Computed values

Cu2CrGeSe4 in Pmn2_1 by GAM (remark: doubtful: it includes the strain energy of another functional's geometry) => energy of formation -0.13 eV per atom
Au2CoSn in F-43m by RPA@PBEsol (remark: doubtful: it includes the strain energy of another functional's geometry) => energy of formation 0.13 eV per atom
Nb2Pt2S7Te in Pm by HSE06+D3(BJ) => energy of formation -0.72 eV per atom
PdPtNi2Ge2 in P4mm by r2SCAN => energy of formation -0.42 eV per atom
ordered In0.5Al0.5S in Pnma by HSE06 (remark: doubtful: it includes the strain energy of another functional's geometry) => energy of formation -0.82 eV per atom
Cu2ZnGaTe4 in Aem2 by HSE06 (remark: doubtful: it includes the strain energy of another functional's geometry) => energy of formation -0.36 eV per atom
AgAlIBr3 in P1 by PBEsol => energy of formation -0.93 eV per atom
Cs5AuAsP in R-3m, R-3m ordering, 100% unlike pairs by LDA (remark: doubtful: it includes the strain energy of another functional's geometry) => energy of formation -0.51 eV per atom
Cd3Pb4S3Se4 in R3m by r2SCAN => energy of formation -0.66 eV per atom
HfRhNiZn in I-4m2 by RPA@r2SCAN => energy of formation -0.61 eV per atom
MnS5F in C2 by SCAN+rVV10 (remark: doubtful: it includes the strain energy of another functional's geometry) => energy of formation -0.61 eV per atom
SrFeAlSe4 in P4/nbm by MACE-MPA-0 (machine-learned potential) => energy of formation -0.91 eV per atom